## silanol-terminated SiO2 (α-cristobalite, (101) face) with 4.9 single ≡Si–OH sites per nm², surface O atom (bonded to H and Si, and to Ga of the adsorbate; level with the adsorbate-free surface's top heavy atom) beside the adsorbed product of the step Ga-O-H* + HfCl4 → Ga-O-HfCl3* + HCl (earlier: GaMe3 binds at O-H and loses Me as CH4, then H2O replaces the grafted group's Me with OH, releasing CH4 (twice)), coverage 0.61 per nm²
HSE06 ΔSCF on r²SCAN+rVV10 geometries results
remark: its lab check passed, but had no case like this; the product may have lower forms
O 1s binding energy (referenced to the vacuum level of the adsorbate-free surface, calibrated to one measured line): 539.94 eV
O 1s binding energy shift relative to the substrate peak: 1.99 eV

## hydroxylated α-Al2O3(0001), with 15.3 bridging OH per nm², surface O atom (bonded to Al, and to Si of the adsorbate; 0.5 Å above the adsorbate-free surface's top heavy atom) beside intact adsorbed Si2Cl6, coverage 0.73 per nm²
HSE06 ΔSCF on r²SCAN+rVV10 geometries results
remark: its lab check passed, but had no case like this; partly dissociated, with a bond stretched by over 18%; a bond of the surface opens
O 1s binding energy (referenced to the vacuum level of the adsorbate-free surface, calibrated to one measured line): 534.62 eV
O 1s binding energy shift relative to the substrate peak: 0.46 eV

## hydroxylated m-HfO2(-111) with terminal and bridging OH coverages of 2.3 and 2.3 nm⁻², O atom (in C9H24HfN3O3; bonded to 2 O, and to Hf of the surface) of the adsorbed product of the step O-Hf(NEtMe)3* + O3 → O-Hf(NEtMe)2(NMeCHMe-OOOH)* (earlier: Hf(NEtMe)4 binds at O-H and loses NEtMe as HNEtMe), coverage 0.76 per nm²
PBEsol ΔSCF on r²SCAN+rVV10 geometries results
remark: its lab check passed, but had no case like this; the product may have lower forms; less sure, as electrons probably drifted into a level that the hole pulls down
O 1s binding energy (referenced to the vacuum level of the adsorbate-free surface, calibrated to one measured line): 540.45 eV
O 1s binding energy shift relative to the substrate peak: 5.10 eV

## TiN(111), with a full layer of O in the places of the next N, and H on one O in three, surface O atom (bonded to 3 Ti, and to B of the adsorbate; level with the adsorbate-free surface's top heavy atom) beside intact adsorbed BF3, coverage 1.08 per nm²
RPBE ΔSCF on r²SCAN+rVV10 geometries results
remark: its lab check passed, but had no case like this; an idealized termination
O 1s core-level binding energy relative to EF (calibrated against one experimental peak): 531.30 eV